Computed values

Q: What does r2SCAN meta-GGA give for a Mo2Ti2V(0001) slab (R-3m) (t_film = 18.0 Å)?
A: The work function is 3.53 eV.

Q: What does GGA-PBEsol give for an Au3Ni(110) slab (P4/mmm) (t_film = 6.1 Å)?
A: The work function is 5.37 eV.